* tetragonal germanium dioxide, Os dopant on a Ge site (Os_Ge), charge 0, spin 1, about D2h symmetry, nucleus: O with 3 Ge at 1.86 to 1.93 Å, 3.47 Å from the atom with the most spin, mean of 4 alike: r2SCAN on HSE06 geometries oxygen-17 quadrupole coupling constant (QCC) 7.83 MHz, Voronoi atomic spin population ρ 0.002 electrons
* reaction C2* → 2 C* on Si-terminated HfSi(210) (axes b < c < a): r2SCAN+rVV10//rev-vdW-DF2 (remark: not checked against measurements; the surface itself rearranges) reaction energy relative to isolated adsorbed species, without coadsorbate interactions 1.08 eV
* a-In-Sn-O (In:Sn = 1:1) containing an H_i defect, charge -1, with H bonded to Sn at 1.76 Å, In at 2.21 Å, and 2.44 Å from the nearest O: DFT-r2SCAN (remark: a learned potential made the glass; this method's wavenumbers just missed their lab check) wavenumber of the stiffest harmonic H mode 1700 cm⁻¹, H Bader charge -0.39 e
* AlSb (F-43m) at 6.25% Cd occupancy of the Al site (1.1×10²¹ Cd atoms per cm³), periodic array of neutral dopants, at the undoped r2SCAN+rVV10 lattice, no spin-orbit coupling: LAK on r2SCAN geometries (remark: not checked against measurements) free-hole density normalized to the dopant density (p/N_dop) 1
* aqueous cleavage of the Si-N bond of SiCl(OH)2-NHSiH3 (a cluster model of nitride with leftover Cl) by H2F3⁻, 3 further explicit waters, etchant at 1 mol/L, associative path: ωB97M-V/SMD//B3LYP-D4 (remark: this method missed its lab check; ωB97M-V's Si-N barriers are far below those from measured etch rates) gas-phase electronic contribution to ΔG‡ at 25 °C -80.7 kJ/mol, implicit solvation contribution to the free energy barrier at 25 °C 44.1 kJ/mol, vibrational zero-point term in the activation Gibbs energy at T = 25 °C 10.3 kJ/mol, thermal enthalpy term ΔH‡_therm of the Gibbs energy of activation at 25 °C -3.1 kJ/mol, -TΔS term in the Gibbs free energy barrier at 25 °C 62.9 kJ/mol
* zinc-blende CdTe (F-43m), Ru on Cd's site, net spin 3 μB at charge +1 and 4 μB at charge 0, in a metastable form at charge +1: DFT-r2SCAN (remark: a lower electronic state was found; this method missed its lab check) (+/0) defect level above the top of the valence band 0.16 eV, (+/0) defect level below the bottom of the conduction band 1.02 eV
* hydroxylated monoclinic HfO2(-111), with 2.3 terminal OH and 2.3 bridging OH per nm², surface O atom (bonded to H and Hf, and to Si of the adsorbate; 0.2 Å above the adsorbate-free surface's top heavy atom) beside intact adsorbed SiH2, coverage 0.76 per nm²: r2SCAN ΔSCF on r2SCAN+rVV10 geometries (remark: its lab check passed, but had no case like this) O 1s core-level binding energy (CLBE, from the surface's pre-adsorption vacuum level, aligned to one measured peak) 537.82 eV, binding energy offset of the oxygen 1s photoemission peak from the substrate's own peak 2.62 eV, ΔBE_initial(O 1s) vs. substrate peak 1.37 eV, O 1s final-state shift vs. the substrate line 1.25 eV
* a-InGaZnO (In:Ga:Zn = 4:1:1), Zn atom (neighbours O at 1.82, 1.90 and 1.92 Å; nearest metal In at 3.01 Å; 2.4 Å from the defect) at an O vacancy (charge +2; the missing O was bonded to 2 In and 1 Zn; nearest metals In at 2.3 Å, Zn at 2.4 Å, In at 2.6 Å, Zn at 2.9 Å and In at 3.1 Å): HSE06 on r2SCAN geometries (remark: such values missed their lab check; a learned potential made the glass) ⁶⁷Zn quadrupolar coupling constant C_Q 53.5 MHz, asymmetry ηQ of the quadrupole coupling tensor 0.48
* TaC (Fm-3m), Ga migration by the vacancy mechanism, on C's site, paired with a vacancy of C: DFT-r2SCAN (remark: this method missed its lab check) Q at fixed vacancy concentration 3.31 eV
* single W atom adsorbed on the Mo(110) surface at a biaxial tensile strain of 1.5%: transition-state theory on RPBE with r2SCAN+rVV10's prefactor (remark: not checked against measurements) surface-diffusion hop rate per path, lowest-barrier direction, 25 °C 3.7 s⁻¹, surface-diffusion hop rate per path, lowest-barrier direction, 100 °C 800 s⁻¹, surface-diffusion hop rate per path, lowest-barrier direction, 250 °C 360000 s⁻¹, surface-diffusion hop rate per path, lowest-barrier direction, 400 °C 1.1e+07 s⁻¹
* rhombohedral perovskite lanthanum aluminate, Li_i diffusion, path: the lowest for long-range travel, charge +1: DFT-r2SCAN (remark: not checked against measurements) activation energy for migration 0.71 eV
* a Ge vacancy near the interface of pseudomorphic Ge on Si(001), 3.6 Å into the Ge from interface 1, at a site bonded to 4 Ge: DFT-HSE06 (remark: one site in one model) M_tot (spin) for charge state -1 1 μB, smallest Ge-Ge interatomic distance across the vacant site (charge state -1) 2.79 angstrom, Hirshfeld spin on the main spin-bearing atom, Ge, q = -1 0.16 μB
* cubic indium phosphide (F-43m), Mg dopant on an In site next to an O dopant on a P site (Mg_In–O_P), charge 0, atom: Mg with 1 O at 2.09 Å and 3 P at 2.57 Å, part of the defect: DFT-r2SCAN ground-state Bader charge of Mg 1.59 e
* Mo/o-Hf0.5Zr0.5O2/Mo stack in short circuit ((001)-oriented Pca2_1 film, (110)-oriented metal), 8 cation planes thick, ordered alloy, bcc Mo strained to fit the film, single domain, polarization counted from cubic fluorite, with In in place of all the outermost cations and 1/2 O removed for each outermost cation at its top interface: LDA on r2SCAN+rVV10 geometries (remark: not checked against measurements; an interface reacted; such voltages were far off in lab checks, mostly with the wrong sign) V_built-in (top-electrode minus bottom-electrode electron barrier, zero electric displacement) 1.44 V
* bare Rh(111), Si atom (in Cl3Si; bonded to 3 Cl, and to 2 Rh of the surface) of the adsorbed product of the step SiCl4 → SiCl3* + Cl*, coverage 1.01 per nm²: RPBE ΔSCF on r2SCAN+rVV10 geometries (remark: its lab check passed, but had no case like this; the product may have lower forms) Si 2p3/2 BE (vs. EF, one-point calibration to experiment) 101.38 eV
* SnO2 (P42/mnm) with I on 1.04% of the O sites (5.7×10²⁰ cm⁻³), periodic array of neutral dopants, at the undoped r2SCAN lattice, site symmetry m, no spin-orbit coupling: LAK on r2SCAN geometries (remark: the same calculation in HSE06 missed its lab check; another form is close in energy, and other methods may prefer it) Fermi level position above the VBM 3.091 eV, absorption-edge blueshift 1.036 eV, electron effective mass from the plasma frequency 0.357 mₑ, intraband plasma frequency 1.49 eV
* rhodium silicide (RhSi) (Pnma), Cu diffusion by exchange with a vacancy, on Si's site, paired with a vacancy of Si, axes b < a < c: DFT-r2SCAN (remark: not checked against measurements) impurity–vacancy binding energy (positive if attractive) 0.20 eV
* gaseous CoCp(vtms), name: (cyclopentadienyl)(vinyltrimethylsilane)cobalt: ωB97M-V without VV10//ωB97X-D3(BJ) permanent dipole moment (PDM) 1.13 D
* MFM capacitor at V = 0 (film: Pca21 ZrO2 (001), both electrodes: TiN (111) with Ti termination), 10 cation planes thick, rock-salt TiN strained to fit the film, abrupt single-domain model, polarization counted from cubic fluorite: TASK on r2SCAN+rVV10 geometries (remark: not checked against measurements; a band edge is near the Fermi level in r2SCAN+rVV10, so carriers may spill into the film) out-of-plane electric field in the film (negative when opposite to the polarization) -4.2 MV/cm
* amorphous In-Ga-Zn oxide (In:Ga:Zn = 2:1:3), In atom (bonded to 6 O; 3.19 Å from the defect) at interstitial H (charge +1; as a hydroxyl; nearest metals Zn at 2.5 Å, Zn at 2.5 Å, Zn at 2.6 Å, In at 2.7 Å and In at 3.2 Å): DFT-r2SCAN (remark: such values missed their lab check, which had only other elements; a learned potential made the glass; includes a lasting rearrangement of the glass) nuclear quadrupole interaction constant C_Q(¹¹⁵In) 264 MHz, asymmetry ηQ of the quadrupole coupling tensor 0.75
* Si(110) covered with hydrogen except at the reacting site, band of the bend of SiH bonded to three Si (2 modes per cell) at the reacting site after the step SiH3* → SiH* + H2(g) (at two bonded surface atoms (Ge-SiH3 and Ge-H)), 1.3 nm² cell: r2SCAN+rVV10 (remark: not checked against measurements; the product may have lower forms) per-cell infrared absorption intensity for light polarized normal to the surface 0.8 km/mol
* AlN(0001) with H2O adsorbed on a quarter of the first-layer Al atoms and OH on all the others, Mo atom (bonded to 2 O and 2 Cl, and to O of the surface) of intact adsorbed MoO2Cl2, coverage 1.00 per nm²: r2SCAN ΔSCF on r2SCAN+rVV10 geometries (remark: not checked against measurements; the slab has an unscreened polarization field; the surface is metastable, as it has a lower form; less sure for a transition metal in a compound) ΔE_initial(Mo 3d5/2) relative to Mo bonded to 2 O and 2 Cl in MoO2Cl2(g) -0.25 eV
* antipolar Pbca phase of Hf0.5Zr0.5O2 with Al substituted on 12.5% of the cation sites and 3.12% of the O sites vacant for charge compensation, clamped to the polar phase's (111) plane at -2% biaxial strain, in its own lowest orientation, one quasi-random Hf14Zr14Al4O62 cell: DFT-PBEsol (remark: not checked against measurements; the monoclinic phase is strongly distorted) ΔE relative to the m-phase film 17.7 meV per formula unit
* Cu (Fm-3m), cleavage through a sheet of Mn on Cu sites in the (100) plane, 3.92 Mn per nm² or 1 per 4 primitive cells of the plane, neutral cell, cut between atomic planes 1.79 Å apart: DFT-r2SCAN unrelaxed separation energy at an opening displacement of 2.2 Å 3.139 J/m^2, rigid separation energy in the large-separation limit 3.491 J/m^2
* alpha-gallium nitride, Fe dopant on a Ga site next to a vacancy on the Ga sublattice (Fe_Ga–V_Ga), net spin 6 μB at charge -2 and 5 μB at charge -3, in a metastable form at charge -3: HISS (remark: the spin is unsure; such values missed their lab check) spectral width of the emission at T = 0 K (e⁻ capture, initial q = -2) 0.46 eV, FWHM at 0 K of the luminescence from hole capture by a centre of charge -3 0.44 eV
* F penetration into Ir(111), 1.7 F atoms/nm², from its most stable site on the surface to that 2.15 to 4.3 Å deep: rev-vdW-DF2 (remark: not checked against measurements; the saddle leads to a state with a displaced host atom) energy barrier for the entire pathway, neglecting zero-point vibrational energy 6.90 eV, ZPE correction to the activation energy 0.01 eV
* 4H-silicon carbide (P63mc), F dopant on a C site next to a Ti dopant on a Si site (F_C–Ti_Si), 4H polytype, charge 0, spin 1/2, on the hexagonal site of Si and the quasi-cubic site of C, about Cs symmetry, nucleus: C with 4 Si at 1.89 to 1.93 Å, 3.48 Å from the atom with the most spin, mean of 2 alike: DFT-HSE06 smallest-magnitude principal component of the carbon-13 HFC tensor 23.7 MHz, ¹³C hyperfine tensor eigenvalue with the second-largest absolute value 24.0 MHz, A(¹³C) principal value (largest in magnitude) 32.4 MHz, core spin-polarisation contribution to the ¹³C Fermi contact term -2.21 MHz
* aqueous-phase scission of the gallium–nitrogen bond in GaF2(H2O)-NHGa(OH)2(H2O) (a molecular model for GaN) by the OH⁻ ion, 3 further explicit waters, etchant at 1 mol/L, hydrolysis: r2SCAN-D4/SMD//B3LYP-D4 (remark: this method missed its lab check; includes the metal's uptake of water; the metal may hold too few waters; forms with a further bridge, which can be much lower, were left out) G_rel of the reactant complex (RC) at 25 °C, with the infinitely separated reactants set to zero -64.6 kJ/mol, ΔGTS relative to the free reactants for Ga–N bond scission at 25 °C -11.0 kJ/mol, Gibbs free energy of the product complex relative to the separated reactants at 25 °C -73.4 kJ/mol
* hydroxylated (001) face of monoclinic-phase ZrO2 bearing 7.5 bridging OH groups per square nanometer, surface O atom (bonded to 2 Zr, and to Hf of the adsorbate; 0.8 Å below the adsorbate-free surface's top heavy atom; one of 2 alike) beside the adsorbed product of the step O-HfCl3* + H2O → O-HfCl2(OH)* + HCl (earlier: HfCl4 binds at O-H and loses Cl as HCl), coverage 0.93 per nm²: r2SCAN ΔSCF on r2SCAN+rVV10 geometries (remark: its lab check passed, but had no case like this; the product may have lower forms) O 1s core-level binding energy (CLBE, from the surface's pre-adsorption vacuum level, aligned to one measured peak) 534.88 eV, binding energy offset of the oxygen 1s photoemission peak from the substrate's own peak -0.14 eV, ΔBE_initial(O 1s) vs. substrate peak -0.30 eV, O 1s final-state shift vs. the substrate line 0.16 eV
* entrance-channel complex of the gas-phase Hf(CH3)I3 + Al(CH3)3 → Hf(CH3)2I2 + Al(CH3)2I exchange reaction, singlet: PBE0-D3(BJ)//ωB97X-D3(BJ) (remark: not checked against measurements) enthalpy at 298 K with respect to the infinitely separated reactants -81.8 kJ/mol
* Pt (Fm-3m), Bi on Pt's site at the 1/2⟨110⟩ 60° dislocation, Burgers vector 1/2⟨110⟩, line along ⟨110⟩, glide plane (111), one defect per 8.3 Å of line: r2SCAN on PBEsol geometries (remark: this method missed its lab check in other metals) defect–dislocation binding energy, positive for attraction 1.10 eV
* gaseous trimethylsilane (SiHMe3), Si atom (bonded to H and 3 C), isolated molecule: all-electron r2SCAN ΔSCF on r2SCAN+rVV10 geometries EB(Si 2p3/2) − EB(Si 2p3/2 of Si bonded to 4 H in gas-phase SiH4) -1.18 eV